{"formula": "intermetallic Mn3Ni2Rh", "sg": "P-3m1, no. 164", "xc": "r2SCAN", "magnetization M [Bohr magnetons per atom]": 2.33}
{"formula": "Ga2Al4O9 (gallium aluminum oxide)", "sg": "P-3c1, no. 165", "case": "temperature: 300", "xc": "Boltzmann equation in r2SCAN", "average κL (r2SCAN, 300 K) [W m⁻¹ K⁻¹]": 15.6, "smallest eigenvalue of the κL tensor at room temperature (r2SCAN-BTE) [W m⁻¹ K⁻¹]": 14.56, "κL anisotropy (max/min) at room temperature from the r²SCAN phonon BTE": 1.22, "mean relative phonon linewidth at room temperature (BTE, r2SCAN) [%]": 1.13, "proportion of κL due to wave-like phonon tunnelling at room temperature (Boltzmann equation, r2SCAN) [%]": 5.14}
{"formula": "K2MnV2O7 (potassium manganese vanadium oxide)", "sg": "C2/c, no. 15", "xc": "r2SCAN+rVV10", "calculated density [g/cm^3]": 3.39, "energy relative to competing phases [meV per atom]": -3, "cohesive energy [eV per atom]": 5.42}
{"formula": "CaPt3O6 (calcium platinum oxide)", "sg": "C2/m, no. 12", "xc": "r2SCAN, quasi-harmonic to first order", "average linear CTE at room temperature (r2SCAN) [10⁻⁶/K]": 6.5, "r²SCAN mean coefficient of linear thermal expansion (CLTE) between 300 and 1000 K [10⁻⁶/K]": 7.7, "thermodynamic Gruneisen parameter γth at room temperature from the r2SCAN meta-GGA": 0.77, "thermal pressure coefficient αK_T at room temperature calculated with r²SCAN [MPa/K]": 1.67}
{"formula": "KAgV2Te2O12", "sg": "Cm, no. 8", "xc": "r2SCAN+U", "calculated energy gap [eV]": 1.80}
{"formula": "BaLa2Si2O8", "sg": "R-3, no. 148", "xc": "r2SCAN", "ΔEf [eV per atom]": -3.44}
{"formula": "NaBaTiTaO6", "sg": "R3m, no. 160", "xc": "r2SCAN+rVV10", "magnetization M [Bohr magnetons per atom]": 0.00}
{"formula": "MgTi(PO4)2", "sg": "C2/m, no. 12", "case": "temperature: 300, grain: 20", "xc": "Boltzmann equation in PET-MAD, on a structure that the potential relaxed and DFT didn't", "coherence fraction κC/κL at room temperature (MLIP, BTE) [%]": 13.13, "proportion of heat-carrying phonon scattering due to 4-phonon interactions at room temperature (Peierls-Boltzmann equation, machine-learning force field) [%]": 11.8, "phonon mean free path at which the normalized cumulative κL reaches 0.5 (BTE with an MLFF, T = 300 K) [nm]": 9.4, "κL along a at room temperature (MLIP, BTE) [W m⁻¹ K⁻¹]": 4.20, "lattice contribution to the thermal conductivity along b at room temperature (Boltzmann transport, ML interatomic potential) [W m⁻¹ K⁻¹]": 4.79, "lattice thermal conductivity κL in the c direction at room temperature from the phonon BTE with a machine learning interatomic potential [W m⁻¹ K⁻¹]": 2.80}